Formula, Case, Method, Remark, Most stable defect charge state with the Fermi energy at the amorphous ZrO2 valence-band edge [e], Defect charge state with the Fermi level at the conduction band edge of amorphous ZrO2 [e]
O vacancy near the amorphous ZrO2/amorphous Al2O3 interface, 5.2 Å from interface 1 on the amorphous Al2O3 side, TASK, one site in one model; shallow levels aren't counted; a nearby site is lower; a lower state of another sort isn't counted; a lower structure may be missing, 2, 0.00